DFT results

CH3N3O2Se (space group P-1, no. 2) was studied in DSH, where its calculated minimum direct energy gap equals 7.283 eV.

Within MS-PBEl, Tl2AgSb (space group Amm2, no. 38) is found to have a density of states within about 0.2 eV of the Fermi energy of 0.322 states/eV per atom.

Within HSE06+D3(BJ), C8H4Cl2N2 (space group C2/c) is found to have a calculated minimum direct energy gap of 3.587 eV.

TaV3Au8 (space group Immm, no. 71) was studied in r²SCAN, where its mass per unit volume equals 15.55 g/cc, its avg. NN distance r_NN equals 2.677 Å, its unit-cell edge length a equals 4.605 Å, its b-axis length equals 8.060 Å, its c lattice constant equals 10.99 Å and its average nearest-neighbor distance at the 14-coordinate V site equals 2.973 Å.

Within HSE06, Cd6MgZnS6Se2 (space group Fmm2, no. 42) is found to have a calculated minimum direct energy gap of 2.155 eV.

Within HSE06+BSE, CsO2Cl (space group Cmcm) (+3% biaxial strain in the (100) plane, other dimensions held) is found to have an exciton binding energy (lowest direct state) of 3.436 eV.

Within GGA-PBEsol, LuSe2 (space group Pmmn, no. 59) (uniaxial strain ∥ [100]: +3%, transverse dimensions constant) (remark: doubtful: the k-mesh, or the interpolation on it, may be too coarse) is found to have a strain energy of 3.269 meV per atom.

Within HSE06, GeHfO3 (space group Pm-3m, no. 221) (under 6 GPa) is found to have a unit-cell edge length a of 4.034 Å, a mass per unit volume of 7.568 g/cc, an avg. NN distance r_NN of 2.184 Å, a min. Ge–1NN distance of 2.852 Å, a distance from Ge to its farthest first-shell neighbor of 2.852 Å and a relative change in volume ΔV/V_0 of -3.054 %.

Within GGA-PBEsol, Ir2CoNiAl4 (space group P4/mmm, no. 123) is found to have a V/N of 12.5 Å^3/atom.

Ag7Cu (space group I4/mmm) was studied in GGA-PBEsol, where its softest optical mode frequency at q = 0 (negative if unstable) equals 84.41 cm^-1.

Within r²SCAN, RuO2 (ruthenia) (space group P4_2/mnm, no. 136) (under +2.25% shear between [100] and [001]) is found to have an avg. NN distance r_NN of 1.936 Å, a min. O–1NN distance of 1.936 Å and a distance from O to its farthest first-shell neighbor of 1.993 Å.

CrTa4NbC6 (space group P2/m, no. 10) was studied in PBEsol+SOC, where its density of states within about 0.4 eV of the Fermi energy equals 0.378 states/eV per atom, its maximum local spin moment equals 1.940 μ_B and its maximum absolute local orbital moment equals 0.010 μ_B.

Within GGA-PBEsol, A-type yttrium sesquioxide (space group P-3m1, no. 164) (uniaxial strain ∥ [1-100]: -3.6%, transverse dimensions constant) is found to have a reciprocal of the direction-averaged inverse hole effective mass of 0.850 m_e, a strain energy of 15.29 meV per atom and a uniaxial stress (tension positive) of -10.21 GPa.

MoWTl2O8 (space group Cmmm, no. 65) was studied in r²SCAN, where its mass per unit volume equals 8.561 g/cc and its avg. NN distance r_NN equals 1.976 Å.

Within r²SCAN, C2Si5 (space group R3m, no. 160) is found to have a density of states within about 0.4 eV of the Fermi energy of 0.246 states/eV per atom.

Within GGA-PBEsol, Pt2Co5Cu (space group Cmmm, no. 65) is found to have a density of states within about 0.2 eV of the Fermi energy of 1.179 states/eV per atom, a near-E_F spin polarization of -70.51 %, a maximum local spin moment of 1.680 μ_B, a MAE (positive for easy axis) of 0.598 meV per atom, a MAE density (easy axis if positive) of 8.113 MJ/m³ and an orbital magnetic moment of the most magnetic element of 0.073 μ_B.

Within GGA-PBEsol, Cu6PNbS8 (space group P-4m2, no. 115) is found to have a formation enthalpy of -0.38 eV atom⁻¹.

CoPd2Pt4 (space group R3m) was studied in EAM (force field), where its G_Hill equals 66.94 GPa, its E_VRH equals 184.8 GPa, its C11 equals 372.5 GPa, its C12 equals 220.0 GPa, its C13 equals 198.5 GPa and its C33 equals 346.8 GPa.

YbNiIn2 (space group Cmcm) (-3% uniaxial strain along [010], other dimensions held) was studied in r²SCAN, where its density of states within about 0.2 eV of the Fermi energy equals 2.119 states/eV per atom, its strain energy equals 5.988 meV per atom and its uniaxial stress (tension positive) equals -3.385 GPa.

Ga2Al2NP3 (space group Cm, no. 8) (biaxially strained by +2% in the (100) plane) was studied in PET-OMat-S (machine-learned potential), where its strain energy equals 9.049 meV per atom and its direction-averaged in-plane stress σ_ip (positive for tension) equals 3.980 GPa.

Within LDA, ScRhSnAl4 (space group P4/mmm, no. 123) is found to have a density of states within about 0.2 eV of the Fermi energy of 0.332 states/eV per atom.

Within PET-OMat-S (machine-learned potential), Nb2CrMn3Ni6 (space group C2/m, no. 12) is found to have a V/N of 12.4 Å^3/atom.

Within PBEsol+DMFT, CrInTe4 (space group P2/m, no. 10) (cell parameters taken from CrAuTe4) is found to have a largest paramagnetic-state d-shell local moment at long times of 3.197 μ_B and a largest instantaneous d-electron local moment of 3.445 μ_B.

LaFeO3 (lanthanum iron oxide) (space group P4/mbm, no. 127) was studied in LAK, where its magnetic moment per atom equals 0.99 μB per atom. In experiments on LaFeO3 (orthorhombic perovskite, Pnma), the saturation moment per atom is 0.0088 μB (single crystal, in a saturating field, weak ferromagnetic moment of canted antiferromagnet).

Sc4ZrZn5 (space group P4/mmm) was studied in PET-OMAD-S (machine-learned potential), where its C44 equals 65.34 GPa, its Poisson's ratio from the Hill-averaged bulk and shear moduli equals 0.285, its longitudinal sound speed in the polycrystalline material equals 4.936 km/s, its polycrystalline transverse sound velocity equals 2.705 km/s and its Debye temperature (elastic) equals 343.2 K.

Within BEEF-vdW, NbMo2Se2Te4 (space group P3m1, no. 156) is found to have a V/N of 26.4 Å^3/atom.

Within r²SCAN, KLiTlBi (space group R3m) is found to have a G_Hill of 8.27 GPa, an E_VRH of 21.28 GPa, a C11 of 35.91 GPa, a C12 of 13.60 GPa and a C13 of 10.44 GPa.

TiFe2Zn (space group P4/mmm, no. 123) (cell parameters taken from TiFe2Cd) was studied in LDA (remark: doubtful), where its density of states within about 0.2 eV of the Fermi energy equals 1.408 states/eV per atom, its average electron speed at the Fermi level equals 1.645 10⁵ m/s, its near-E_F spin polarization equals -52.44 % and its maximum local spin moment equals 1.971 μ_B.

Within r2SCAN+D4+SOC, C3H5AuFN (space group P2_1/m, no. 11) is found to have a reciprocal of the direction-averaged inverse hole effective mass of 2.258 m_e.

Within r²SCAN, Nb2Ni (space group P4/nmm) (on the lattice of Nb2Pd) is found to have a calculated electronic band gap of 0.00 eV.

MnBeZn2S4 (space group I-42m, no. 121) was studied in GGA-PBEsol, where its photon energy at which the absorption coefficient reaches 10 μm⁻¹ equals 3.152 eV, its R(589 nm) equals 22.67 %, its refractive index at a wavelength of 589 nm equals 2.818, its k (589 nm) equals 0.030, its refractive index at a wavelength of 193 nm equals 2.544 and its k (193 nm) equals 1.761.

Ir5Pt3 (space group I-4m2, no. 119) was studied in MACE-MPA-0 (machine-learned potential) (remark: without LO-TO splitting), where its top zone-centre optical mode equals 169 cm^-1.